Computed values

crystal, space group, method, remark, net moment [μB/atom]
In4Nb7Mo5O24, "Cm, no. 8", r2SCAN meta-GGA, the magnetic order is undecided, 0.03
U3V2O11(SeO4)3, "C2, no. 5", r²SCAN+D4, -, 0.00
YSnSi, "Cmcm, no. 63", r2SCAN meta-GGA, -, 0.00
CsK(SH)(SeH), P21, r²SCAN+rVV10, -, 0.00
GdNb15C16, "Im-3m, no. 229", r2SCAN meta-GGA, the magnetic order is undecided, 0.21
InGeF7, "P21, no. 4", r2SCAN meta-GGA, -, 0.00
Hf3W2(PO4)6, R3, r²SCAN+U, -, 0.00
Nb3W2Si3C, "P63/mcm, no. 193", r²SCAN+rVV10, -, 0.00
Ti4BeGe5Sb2, "Amm2, no. 38", r2SCAN meta-GGA, -, 0.00
Ta3S, "P4/nmm, no. 129", r²SCAN+rVV10, -, 0.00
Cs2Pb2Ti2O7, "P-3m1, no. 164", r2SCAN meta-GGA, -, 0.00
Sr2ScV2O9, "P21/m, no. 11", r2SCAN meta-GGA, the magnetic order is undecided, 0.07
Ti4WC4N, "R-3m, no. 166", r2SCAN meta-GGA, -, 0.00
La5RhSn4, Cmcm, r2SCAN meta-GGA, -, 0.00
NaMn2Si2Te6, "P-31c, no. 163", r2SCAN meta-GGA, -, 0.82
Y8AuIn7O24, "P-1, no. 2", r²SCANh, -, 0.00
Sc4Nb4F27, I4/mmm, r2SCAN meta-GGA, the magnetic order is undecided, 0.00
Li5AgMo2Te3Se4, "P312, no. 149", r²SCAN+rVV10, -, 0.00
Er8Co23PdB16, "Fmmm, no. 69", r2SCAN meta-GGA, 4f moments left out; the magnetic order is undecided, 0.00
CrV5F24, "P-1, no. 2", PBE0, the magnetic order is undecided, 0.03
ZnCoS2, "I-42d, no. 122", r²SCAN+rVV10, -, 0.00
ZrSnSe3, "R-3, no. 148", rev-vdW-DF2, -, 0.00
Pt3CuAg2, "R-3m, no. 166", r2SCAN meta-GGA, -, 0.00
Sc2InB3, "R-3m, no. 166", r2SCAN meta-GGA, -, 0.00
CdSnN2, Pna21, HSE06 hybrid DFT, -, 0.00
Cd7(BO3)4, "P21/c, no. 14", r2SCAN meta-GGA, -, 0.00
Ca4GeSi, "P4/mmm, no. 123", r2SCAN meta-GGA, -, 0.00
CsLi3I4, "Cmcm, no. 63", r2SCAN meta-GGA, -, 0.00
SrRh6As4, P-6m2, DFT-LDA, -, 0.00
SrCoSi, "P4/nmm, no. 129", DFT (PBEsol), -, 0.00
BaBe2As2, I4/mmm, r²SCAN+rVV10, -, 0.00
Ta3V3Ni16Si7, "Fmm2, no. 42", r2SCAN meta-GGA, -, 0.05